Within GGA-PBEsol, a neutral vacant silicon site (Va(Si)) (site 5 of 6) in Mo1 Pt4 Si6 V1 [Pm, no. 6] (cell size N_atoms = 24) is found to have a DOS near E_F (about ±0.4 eV) of 0.418 states/eV per atom. An antimony dopant on an yttrium site (SbY) in yttrium hexaboride (YB6) [Pm-3m, no. 221] (on 1 of 8 sublattice sites) was studied in r²SCAN, where its DOS near E_F (about ±0.4 eV) equals 0.189 states/eV per atom. Within r²SCAN, an indium dopant on a silicon site (InSi) in Cr3Si-type trimolybdenum silicide (25% In-doped) is found to have a DOS near E_F (about ±0.4 eV) of 0.466 states/eV per atom. Within r²SCAN+D3(BJ)-ATM, a neutral Mo vacancy (3-fold site) in Zr2Mo2C3 [R3m] (28-atom cell) is found to have a DOS near E_F (about ±0.4 eV) of 0.475 states/eV per atom. Within DFT-LDA, a tantalum dopant on a titanium site (TaTi) in Ca2 Ir3 Ti1 [P6_3/mmc, no. 194] (on 1 of 6 sublattice sites) is found to have a DOS near E_F (about ±0.4 eV) of 0.662 states/eV per atom. HfZr7O4 [Cm] was studied in r²SCAN+rVV10, where its DOS near E_F (about ±0.4 eV) equals 0.431 states/eV per atom and its mixing enthalpy with respect to Pnnm Zr2O and Pnnm Hf2O equals 0.974 meV per atom. Within r²SCAN, a germanium dopant on an aluminum site (GeAl) in Al1 Ga1 La1 Y1 [F-43m, no. 216] (on 1 of 16 sublattice sites) is found to have a DOS near E_F (about ±0.4 eV) of 0.430 states/eV per atom. Within r²SCAN, Pt1 Sb1 Se1 [P3m1, no. 156] is found to have a DOS near E_F (about ±0.4 eV) of 0.414 states/eV per atom. Within TPSS, a neutral vacant hafnium site (VHf) in Hf6 N1 Zr2 [Fm-3m, no. 225] (cell size N_atoms = 36) is found to have a DOS near E_F (about ±0.4 eV) of 1.056 states/eV per atom. Within OFR2, S substituting for O (4-fold site) in PbO2 [Pnma] (6.25% S) (remark: doubtful: the average over energy may be far from the value at the Fermi level itself, and can even change the other way) is found to have a DOS near E_F (about ±0.4 eV) of 0.302 states/eV per atom. Within BEEF-vdW, neutral tantalum on the vanadium site (Ta(V)) in Ru5 Ta2 V1 [Pbam, no. 55] (cell size N_atoms = 32) is found to have a DOS near E_F (about ±0.4 eV) of 0.559 states/eV per atom. Within r²SCAN+SOC, a neutral vacant hafnium site (VHf) (site 1 of 2) in Hf2 N4 Sc1 Zr1 [P2/m, no. 10] (cell size N_atoms = 32) is found to have a DOS near E_F (about ±0.4 eV) of 0.229 states/eV per atom. Within GGA-PBEsol, Ir1 Ru3 [P3m1, no. 156] (remark: doubtful: the k-mesh, or the interpolation on it, may be too coarse) is found to have a DOS near E_F (about ±0.4 eV) of 0.804 states/eV per atom. Within HISS, Sr substituting for La (next to 8 Ag and 6 La) in La5Ag3 [P4/mmm] (1 in 20) is found to have a DOS near E_F (about ±0.4 eV) of 0.971 states/eV per atom. Ir1 Pd3 Sc4 [P4/mmm, no. 123] was studied in N12, where its DOS near E_F (about ±0.4 eV) equals 0.715 states/eV per atom. Within GGA-PBEsol, Ba2 Pd1 Pt3 Zn4 [P-4m2, no. 115] is found to have a DOS near E_F (about ±0.4 eV) of 0.343 states/eV per atom.